DFT results

| crystal | symmetry | system | theory | remark | result |
|---|---|---|---|---|---|
| amorphous InZnO_x (In/Zn = 1/1) | - | O atom (bonded to 2 In and 1 Zn; to 2 In and 2 Zn without the defect; 1.78 Å from the defect) at an O vacancy (charge +2; the missing O was bonded to 1 In and 2 Zn; nearest metals Zn at 2.0 Å, In at 2.1 Å, Zn at 2.4 Å, Zn at 3.4 Å and Zn at 3.4 Å) | HSE06 on r2SCAN geometries | such values missed their lab check; a learned potential made the glass; includes a lasting rearrangement of the glass | electric quadrupole coupling constant C_Q of the O-17 nucleus 4.32 MHz |
| (101)-oriented alpha-cristobalite SiO$_{2}$ with 4.9 Q3 Si-OH surface sites per nm² | - | band of the C-C stretch of CH bonded to two C and Hf (mixed with the bend of CH bonded to two C and Hf; 2 modes per cell) at the reacting site after the step O-H* + HfCp(NMe2)3 → O-Hf(C5H5)(NMe2)2* + HNMe2, supercell cross-section 1.6 nm² | r2SCAN+rVV10 | not checked against measurements; the product may have lower forms | infrared band strength per cell for out-of-plane polarisation 0.0 km/mol |
| amorphous Sc2O3 | - | one Kr atom, at one cell's lowest site, centred 0.8 Å from the nearest atom of the undisturbed glass, closest contact Kr to O 2.69 Å | rev-vdW-DF2 on r2SCAN+rVV10 geometries | not checked against measurements; a learned potential made the glass; bonds of the glass change | E(host + dissolved gas) − E(host) − E(free gas) 2.92 eV |
| Mo3Si | Pm-3n | S trapped at a vacancy of Mo, S next to 6 Mo and 3 Si, including the vacancy's formation, S taken from H2S with release of H2, removed Mo referred to the pure element | r2SCAN+rVV10 on rescaled r2SCAN geometries | not checked against measurements | E$_{sol}$ (no ZPE) 2.19 eV; ΔE$_{sol}$ (with r2SCAN ZPE correction) 2.10 eV |
| reaction Ti(CH$_{3}$)Cl$_{3}$* → Ti(CH$_{2}$)Cl$_{3}$* + H* on Si-terminated C54-TiSi$_{2}$(111) precovered with 17.6 H per nm² | - | cell cross-section 1.36 nm^2 | harmonic transition-state theory on RPBE//rev-vdW-DF2 | the layer has a lower arrangement that the search missed; the surface itself rearranges; the layer rearranges into a higher form than its reference, and a lower one may exist; the search may have missed a lower arrangement of the layer; may include a further rebuilding of the surface; may be too fast, as any rise to the separated fragments isn't counted | log10(reaction probability per collision from the gas) at 300 °C, site blocking by the layer ignored -30.8 |
| MgF$_{2}$ (110) surface | - | reaction Mg* + 2 F* + 2 CH3COOH(g) → Mg vacancy + Mg(CH3COO)2(g) + 2 HF(g) at a top Mg atom (originally bonded to 5 F), 1.58 nm^2 surface supercell | RPBE//r2SCAN+rVV10 | r2SCAN+rVV10 missed its lab check on which materials etch | overall reaction energy per atom removed 3.73 eV |
| amorphous InGaZnO$_{4}$ quenched at 270 K/ps | - | In atom (neighbours O at 2.06, 2.07, 2.15, 2.27 and 2.36 Å; nearest metal Zn at 3.05 Å; 5.45 Å from the defect) at an O vacancy holding one H (charge 0; as H on metal; the missing O was bonded to 2 In, 1 Ga and 1 Zn; nearest metals In at 2.1 Å, Zn at 2.2 Å, In at 2.3 Å, Ga at 3.2 Å and Ga at 3.4 Å) | HSE06 on r2SCAN geometries | a learned potential made the glass; it may ionize in a larger cell; this form is never the stable one in HSE06 | s-orbital spin population in the atom's PAW sphere 0.003 electrons; p component of the local spin magnetization in the PAW sphere 0.001 electrons; d-projected spin population within the atomic PAW sphere 0.000 electrons |
| reaction HCOOH* → HCO* + OH* on Ir(211) precovered with 1.6 (MeCp) per nm² | - | cell cross-section 1.82 nm^2 | rev-vdW-DF2 | this method missed its lab check on clean surfaces' barriers; the clean surface's cell may differ in width | TS energy shift, covered minus clean surface, gas-referenced 0.00 eV |